Task: estimate the PET-OMAD-S (machine-learned potential) result for Hg4MgSeTe4 (Imm2).
Answer: Hill-averaged shear modulus GH 12.07 GPa, E_VRH 32.99 GPa, Poisson's ratio (Voigt–Reuss–Hill average) 0.366, longitudinal sound speed in the polycrystalline material 2.830 km s⁻¹, shear sound speed (polycrystalline) 1.301 km s⁻¹ and elastic Debye temperature θD 136.1 K

Task: estimate the PET-OMAD-S (machine-learned potential) result for VMg4SbAs6 (Cm).
Answer: Hill-averaged shear modulus GH 10.78 GPa, E_VRH 30.10 GPa, Poisson's ratio (Voigt–Reuss–Hill average) 0.396, longitudinal sound speed in the polycrystalline material 4.051 km s⁻¹, shear sound speed (polycrystalline) 1.679 km s⁻¹ and elastic Debye temperature θD 190.8 K